DFT results

RbInS2 [I-4m2] by LDA -> CBM effective mass 0.22 m_0